* an O vacancy near the interface of orthorhombic Hf0.5Zr0.5O2(100) on amorphous SiO2, 4.5 Å into the orthorhombic Hf0.5Zr0.5O2 from interface 2, at a site bonded to 1 Hf + 2 Zr: HISS (remark: one site in one model; shallow levels aren't counted) lowest-formation-energy charge state at the VBM of orthorhombic Hf0.5Zr0.5O2 2 e, stable charge state (E_F at CBM of orthorhombic Hf0.5Zr0.5O2) -2 e
* O vacancy close to the o-Hf0.5Zr0.5O2(100)/a-Al2O3 heterointerface, site with 2 Al, 1 Hf and 1 Zr neighbors in amorphous Al2O3, 0.0 Å away from interface 1: TASK (remark: one site in one model; shallow levels aren't counted; a lower structure may be missing) lowest-formation-energy charge state at the VBM of orthorhombic Hf0.5Zr0.5O2 2 e, stable charge state (E_F at CBM of orthorhombic Hf0.5Zr0.5O2) -1 e